1. YC (space group C2/m): r2SCAN+rVV10 ΔHf -0.4 eV/atom
2. KTbCr2O8 (space group P212121): DFT (r2SCAN) ΔHf -2.4 eV/atom
3. high-temperature LaIr2Si2: DFT (r2SCAN) ΔHf -1.1 eV/atom
4. ThPtSb (space group P-6m2): DFT (r2SCAN) ΔHf -1.1 eV/atom
5. BaSnGeH (space group P4/nmm): r2SCAN+rVV10 ΔHf -0.5 eV/atom
6. K2SrCu (space group Cmcm): DFT (r2SCAN) ΔHf 0.0 eV/atom
7. GaSeCl (space group P3m1): DFT (r2SCAN) ΔHf -1.0 eV/atom
8. Ag3Ir(CN)6 (space group P-31m): DFT (r2SCAN) ΔHf 0.3 eV/atom
9. K2Li2Th3P4 (space group P3m1): DFT (r2SCAN) ΔHf -1.1 eV/atom
10. Na2TiMoO6 (space group R-3): hybrid DFT (HSE06) ΔHf -2.4 eV/atom
11. ZrTaC2 (space group R-3m): DFT (r2SCAN) ΔHf -0.9 eV/atom
12. PdCl2 (space group Pnnm): DFT (PBE) ΔHf -0.5 eV/atom; vs experiment: PdCl2 (phase not stated): formation enthalpy = -189.9 kJ/mol, or -0.6561 eV/atom (298 K)